First-principles data

When the initial uptake of bis(ethylcyclopentadienyl)ruthenium with no inhibitor on pair of bare Ru(0001) and, as its reference, amorphous TiO2 with 4.1 OH/nm² (10 Pa precursor partial pressure) is calculated with transition-state theory on r2SCAN+rVV10 (no better than guessing on published processes) (remark: this method missed its lab check on sticking probabilities; first steps on ideal surfaces, not a film's selectivity; one patch of a glass that a learned potential made; this approach missed its lab check on selectivity; uptake on Ru(0001) may be too high), the log10 of the uptake rate on Ru(0001) over that on TiO2 (250 °C) is 11.3 and the log10 of the uptake rate on Ru(0001) over that on TiO2 (350 °C) is 9.8.